formula  symmetry  system  method  remark  result
wurtzite GaN  P63mc  Re on Ga's site, charge +2, spin 1, about C3v symmetry, nucleus: N with 4 Ga at 1.93 to 1.96 Å, 4.95 Å from the atom with the most spin, mean of 3 alike  r²SCAN on HSE06 geometries  in a test radical the isotropic part was over 25% off the all-electron value  a_iso(¹⁴N) 0.82 MHz; axial part b of the ¹⁴N hyperfine interaction (A∥ = a_iso + 2b) 0.17 MHz
wurtzite AlN  P63mc  Na on Al's site, charge +2, spin 1, about C3v symmetry, nucleus: N with 4 Al at 1.86 to 1.90 Å, 2.86 Å from the atom with the most spin, mean of 6 alike  DFT-HSE06  the ground state is unsure; may be spin-contaminated  a_iso(¹⁴N) 1.78 MHz; axial part b of the ¹⁴N hyperfine interaction (A∥ = a_iso + 2b) 1.50 MHz; ¹⁴N nuclear quadrupole coupling constant 0.14 MHz; quadrupole asymmetry parameter 0.63; Voronoi atomic spin population ρ 0.051 electrons; N_s↑ − N_s↓ in the atom's PAW sphere 0.002 electrons